DFT results

With GGA-PBE, we obtain for Zr2ScKO6 in P4/mmm, #123 a me* of 0.90 m_e.
Calculations on Mo4SSe5Te2 in Pm with PBE+rVV10L (remark: doubtful) yield a me* of 0.54 m_e.
Calculations on TiZrS3Se in P3m1, #156 with r2SCAN+D3(BJ) (remark: doubtful: the gap is so narrow that the bands may be inverted) yield a me* of 0.69 m_e.
Calculations on ZrSc2CaO6 in R32, #155 with BLYP yield a me* of 0.77 m_e.
With r2SCAN+rVV10, we obtain for SnPbSSe in Amm2, #38 (uniaxially strained by +0.8% along [100]) (remark: doubtful) a me* of 0.22 m_e.
Calculations on β-NaFeO2-type MgSiN2 (under +2.4% shear between [001] and [010]) with GGA-PBEsol yield a me* of 0.35 m_e.
Calculations on Ge4Se3Te in Pm, #6 with rev-vdW-DF2 yield a me* of 0.23 m_e.
With vdW-DF-C09, we obtain for Ge3SiO8 in P2/m (at 10 GPa) a me* of 0.33 m_e.
With r²SCAN, we obtain for K2As4S7 in C2/c a me* of 1.73 m_e.
With GGA-PBE, we obtain for ZrOS in P213 (remark: doubtful: the k-points may have missed a band edge, or a crossing of bands) a me* of 0.91 m_e.
Calculations on Nb4Li2O11 in C2/m, #12 with r2SCAN+rVV10 (remark: doubtful) yield a me* of 1.37 m_e.
Calculations on Ga3Sc4BN8 in Pm, #6 (P = 3 GPa) with GLLB-SC yield a me* of 0.35 m_e.
With rev-vdW-DF2, we obtain for Mo3WSe6Te2 in P3m1, #156 (+2% strain along [1-100], no Poisson relaxation) a me* of 0.74 m_e.
With LDA, we obtain for ScHO2 in Cmc21 (at 4 GPa) (remark: doubtful) a me* of 1.51 m_e.
Calculations on B6N5P in P-62m, #189 with GFN1-xTB (tight binding) yield a me* of 0.49 m_e.
Calculations on Mo3WTe8 in Imm2, #44 ((001) biaxial strain, ε∥ = -3.6%, ε⊥ = 0) with rev-vdW-DF2 yield a me* of 0.42 m_e.
Calculations on a 2D form of GaIn3Se3S (both in-plane lattice constants changed by +2.4%) with LDA yield a me* of 0.17 m_e.
With MS2, we obtain for WS2 in P63/mmc, #194 ((0001) biaxial strain, ε∥ = +3.6%, ε⊥ = 0) a me* of 0.42 m_e.
Calculations on SnSr2S4 in Ama2, #40 with mBJ yield a me* of 0.93 m_e.
With LDA, we obtain for BaSrTi2O6 in P4/mmm (+1.2% biaxial strain in the (110) plane) a me* of 0.55 m_e.
Calculations on InP (uniaxially strained by +1.5% along [110]) with r²SCAN yield a me* of 0.07 m_e. In the lab, unstrained InP (zincblende, F-43m) shows an electron mass of 0.077 m_e (300 K).
With PW91, we obtain for AuNaO2 in C2/m, #12 a me* of 0.68 m_e.
With LDA, we obtain for TiSiC2 in P63mc, #186 a me* of 0.64 m_e.
Calculations on Zn3Mg3S5Se in P3m1, #156 (uniaxially strained by -0.75% along [11-20]) with LAK yield a me* of 0.26 m_e.
With PBE+D3(BJ), we obtain for Mo2SeTe3 in P3m1, #156 ((0001) biaxial strain, ε∥ = -2.25%, ε⊥ = 0) a me* of 0.40 m_e.
With GGA-PBE, we obtain for SnSiO4 in C2 (+2.4% biaxial strain in the (010) plane) a me* of 0.64 m_e.
With SCAN, we obtain for NbTaRb2O6 in Fm-3m, #225 (using the K2TaNbO6 cell parameters) a me* of 0.42 m_e.
Calculations on Zn2Hg2S3Se in P3m1, #156 with r²SCAN yield a me* of 0.09 m_e.
With r²SCAN, we obtain for VTaO5 in P21/m, #11 (-3% strain along [100], no Poisson relaxation) (remark: doubtful: the result may have an error that comes from the set-up or the analysis) a me* of 3.39 m_e.
With GGA-PBEsol, we obtain for Ti2ZrBa3O9 in Pmm2, #25 a me* of 0.71 m_e.
Calculations on rutile SnO2 (uniaxially strained by -1.5% along [001]) with GGA-PBEsol yield a me* of 0.19 m_e. Experimentally, unstrained SnO2 (P42/mnm) has an electron mass of 0.3 m_e (density-of-states).
Calculations on AlGa2InO6 in Cm, #8 ((001) biaxial strain, ε∥ = +1.6%, ε⊥ = 0) with GGA-PBE yield a me* of 0.25 m_e.